Simulation summary

HfNb2TiC4 in C2/m, monoclinic by DFT-PBEsol -> ΔE_f -0.81 eV/atom
PdSe in P4_2/m, tetragonal by PET-OMat-S (machine-learned potential) -> ΔE_f -0.33 eV/atom
Y2InGaAl2N6 in P1 by SevenNet-0 (machine-learned potential) -> ΔE_f -1.02 eV/atom
In2Ga2AlP5 in Cm, monoclinic by DFT-PBEsol -> ΔE_f -0.35 eV/atom
rhombohedral K2Sn2O3 in R-3m, rhombohedral by DFT (LDA) -> ΔE_f -1.68 eV/atom
SnPtS2Se2 in Pm, monoclinic by PET-OMat-S+D3(BJ) (machine-learned potential) -> ΔE_f -0.45 eV/atom
ZrNb2CN2 in I4/mmm by DFT-PBEsol -> ΔE_f -1.16 eV/atom
TiTaGeSi3 in C2, monoclinic by PET-OMAD-S (machine-learned potential) -> ΔE_f -0.57 eV/atom
β-GaSe in P63/mmc by PBE+D3 (remark: doubtful: it includes the strain energy of another functional's geometry) -> ΔE_f -0.59 eV/atom [experiment: GaSe (phase not stated): formation enthalpy = -35 kcal/mol, or -0.759 eV/atom (298 K, combustion calorimetry)]
HfZrCl8 in P2, monoclinic by SevenNet-l3i5+D3(BJ) (machine-learned potential) -> ΔE_f -1.93 eV/atom
TaWSe4 in Pmmn, orthorhombic by PBE+D3(BJ) -> ΔE_f -0.68 eV/atom
LuNbS6 in Pm, monoclinic by PBE+D3(BJ) -> ΔE_f -1.14 eV/atom